Within MACE-MPA-0 (machine-learned potential), Nb6MoMn in Pmmm is found to have an energy relative to the I4/mmm order of -9.452 meV/atom.